Within r²SCAN+rVV10 with HSE06 band edges, a film of hexagonal MoS$_{2}$(0001) on InGaO$_{3}$(0001) is found to have a valence offset (film less substrate) of 1.81 eV and a conduction offset (film less substrate) of -0.0408 eV. Ag$_{2}$F(10$\bar{1}$0) grown on InGaP$_{2}$(100) [zincblende (110)] was studied in r²SCAN+rVV10 (remark: this method failed a lab check: work of separation), where its work of separation equals 1.59 J/m².